DFT results

HSE06 run on Al1 C1 Ti3 (space group #166), Pd_{Al}, 1 in 7 finished: energy of substitution = -0.46 eV
optB88-vdW run on Pt1 Te1 (space group #166), Ta_{Pt}, 1 in 14 (remark: doubtful: it includes the strain energy of another functional's geometry) finished: energy of substitution = -0.29 eV
r2SCAN+D3(BJ) run on Hf1 S3 Sn1 Te1 (space group #156), P_{S} (site 1 of 3), 1 in 12 finished: energy of substitution = 2.44 eV
r2SCAN+rVV10 run on Ge1 S7 Sb4 (space group #11), Cl_{S} (site 6 of 7), 1 in 28 (remark: doubtful) finished: energy of substitution = 0.14 eV
HSE06 run on La2Zn3Ge (space group Pmm2), Hg substituting for Zn (next to 2 Ge and 1 Zn), 1 in 12 finished: energy of substitution = -0.04 eV
r2SCAN+rVV10 run on Cs1 N1 O2 (space group #152), Ra_{Cs}, 1 in 9 (remark: doubtful: it includes the strain energy of another functional's geometry) finished: energy of substitution = -0.94 eV
r²SCAN run on C2 Si1 Ta1 (space group #8), Ge_{Si} (site 1 of 2), 1 in 12 finished: energy of substitution = 1.45 eV
PET-MAD-S 1.6 (machine-learned potential) run on B1 Ga2 Mg3 Ru3 (space group #157), In_{Ga}, 1 in 6 finished: energy of substitution = 0.95 eV
PET-OMAD-S (machine-learned potential) run on Al3 In4 Sb7 (space group #8), Bi_{Sb} (site 5 of 7), 1 in 21 finished: energy of substitution = 0.33 eV
HSE06 run on CaF2-type NiSi₂, Mn_{Si}, 1 in 16 finished: energy of substitution = -0.45 eV
r²SCAN run on ilmenite-type CaSnO₃, Pt_{Sn}, 1 in 8 finished: energy of substitution = 3.76 eV
r²SCAN run on ordered In₀.₇₅Ga₀.₂₅P₀.₅As₀.₅ (space group #160), Ge_{As} (site 3 of 4), 1 in 12 finished: energy of substitution = 1.47 eV
r2SCAN+rVV10 run on CoPSe (space group Pca21), Si substituting for P, 1 in 8 finished: energy of substitution = 1.38 eV
LDA run on Al1 As3 Ga2 (space group #146), Cd_{Al} (site 2 of 2), 1 in 4 (remark: doubtful: it includes the strain energy of another functional's geometry) finished: energy of substitution = 1.46 eV
PBEsol run on Cs1 P2 S7 V1 (space group #5), Ge_{P}, 1 in 6 finished: energy of substitution = -0.09 eV
MACE-MPA-0 (machine-learned potential) run on ordered In₀.₂Ga₀.₈As₀.₄Sb₀.₆ (space group #8), P_{Sb} (next to 4 Ga), 1 in 9 finished: energy of substitution = -0.35 eV
LDA run on Fe1 La1 P2 Ru1 (space group #119), Hf_{La}, 1 in 5 (remark: doubtful: it includes the strain energy of another functional's geometry) finished: energy of substitution = 1.77 eV
PBEsol run on Ca1 Mg1 O8 S2 (space group #164), Au_{Mg}, 1 in 6 finished: energy of substitution = 8.57 eV
mBEEF run on C8 Si5 Ti3 (space group #8), P_{Si} (site 5 of 5), 1 in 10 (remark: doubtful: it includes the strain energy of another functional's geometry) finished: energy of substitution = 1.02 eV
PET-OMAD-S (machine-learned potential) run on Cu1 Ge4 Ir3 Sr2 (space group #21), Si_{Ge} (site 1 of 3), 1 in 12 finished: energy of substitution = -0.52 eV
r²SCAN run on ordered Ga₀.₅Al₀.₅P₀.₈₇₅As₀.₁₂₅ (space group #8), Si_{P} (site 6 of 7), 1 in 21 finished: energy of substitution = 2.74 eV
HSE06 run on As2Se3 (space group C2/m), Na substituting for As (6-fold site), 1 in 12 (remark: doubtful: it includes the strain energy of another functional's geometry) finished: energy of substitution = -0.26 eV
PBEsol run on Bi1 In1 (space group #129), Ru_{In}, 1 in 16 (remark: doubtful) finished: energy of substitution = 1.30 eV
r²SCAN run on Cd1 Se1 (space group #225), W_{Cd}, 1 in 16 (remark: doubtful: a missing or small moment may come from starting with too little spin, or none) finished: energy of substitution = 3.25 eV